Simulation summary

Q: What does optB86b-vdW on r2SCAN geometries give for Y impurity in MoN [Pnma] (chemical-potential range limited by precipitation of the pure elements or by vacancies forming spontaneously, without other compounds as competing phases) (remark: the same calculation in r2SCAN missed its lab check; the perfect host can distort, which makes this less sure; this route is in doubt)?
A: The equilibrium activation energy Q for diffusion via Mo vacancies in the Mo-rich limit, measured from its lowest-energy site is 3.72 eV and the equilibrium activation energy Q for diffusion via Mo vacancies in the N-rich limit, measured from its lowest-energy site is 2.65 eV.

Task: estimate the RPBE on r2SCAN geometries result for Bi impurity in MoP [P6̄m2] (chemical-potential range limited by precipitation of the pure elements or by vacancies forming spontaneously, without other compounds as competing phases) (remark: the same calculation in r2SCAN missed its lab check; this route is in doubt).
Answer: equilibrium activation energy Q for diffusion via Mo vacancies in the Mo-rich limit, measured from its lowest-energy site 7.87 eV and equilibrium activation energy Q for diffusion via Mo vacancies in the P-rich limit, measured from its lowest-energy site 4.15 eV

Task: estimate the RPBE on r2SCAN geometries result for dissolved Ga in MoC [P-6m2] (rich limits set by the pure elements or spontaneous vacancies, ignoring other compounds) (remark: the same calculation in r2SCAN missed its lab check; this route is in doubt).
Answer: equilibrium activation energy Q for diffusion via Mo vacancies in the Mo-rich limit, measured from its lowest-energy site 7.73 eV and equilibrium activation energy Q for diffusion via Mo vacancies in the C-rich limit, measured from its lowest-energy site 7.36 eV

Task: estimate the PBEsol on r2SCAN geometries result for Bi impurity in Mo₂C [Pbcn] (chemical-potential range limited by precipitation of the pure elements or by vacancies forming spontaneously, without other compounds as competing phases) (remark: the same calculation in r2SCAN missed its lab check; this route is in doubt).
Answer: equilibrium activation energy Q for diffusion via Mo vacancies in the Mo-rich limit, measured from its lowest-energy site 5.05 eV and equilibrium activation energy Q for diffusion via Mo vacancies in the C-rich limit, measured from its lowest-energy site 4.74 eV

Task: estimate the RPBE on r2SCAN geometries result for Cr impurity in MoSi₂ [I4/mmm] (chemical-potential range limited by precipitation of the pure elements or by vacancies forming spontaneously, without other compounds as competing phases) (remark: the same calculation in r2SCAN missed its lab check; may not be converged with the cell's size; this route is in doubt).
Answer: equilibrium activation energy Q for diffusion via Mo vacancies in the Mo-rich limit, measured from its lowest-energy site 9.40 eV and equilibrium activation energy Q for diffusion via Mo vacancies in the Si-rich limit, measured from its lowest-energy site 8.02 eV